First-principles data

| Compound | System | Functional | Remark | Equilibrium charge state for E_F = E_VBM of a-InGaZnO4 [e] | Most stable charge state when E_F lies at the CBM of a-InGaZnO4 [e] |
|---|---|---|---|---|---|
| near-interfacial Cl_i defect in an a-Al2O3/a-InGaZnO4 stack | 0.9 Å into the amorphous InGaZnO4 from interface 1, bonded to 1 Ga + 1 Zn at charge +1, bonded to 1 Ga + 1 Zn at charge -1 | HISS | one site in one model; shallow levels aren't counted; includes a wider rearrangement of the stack; the defect moves or rebonds away from this site | 1 | -1 |